DFT results

According to ωB97M-V/SMD//B3LYP-D4 with no outer waters, aqueous [MoO(C3H2O4)(H2O)3] (distorted octahedral, singlet, ligand bound by 2 carboxyl O; ligand, in any protonation state: malonate) has a Wiberg bond order from Mo to the ligand's carboxyl O of 0.46, a Wiberg bond order from Mo to oxo of 1.99, a lowest Wiberg bond order from Mo to water of 0.17 and a highest Wiberg bond order from Mo to water of 0.33.